DFT results

Rh4Ni7H4 (I4/mmm) by r²SCAN (remark: the magnetic order is undecided) => maximum atomic magnetic moment μ_max 1.01 μB, magnetization 0.56 T, absolute spin polarisation at the Fermi level 49 %, energetic preference for ferromagnetism over the lowest-lying alternative ordering 0.0 meV per magnetic atom
NiCs2As2 (Cmcm) by r²SCAN => volume per atom 32 Å³ per atom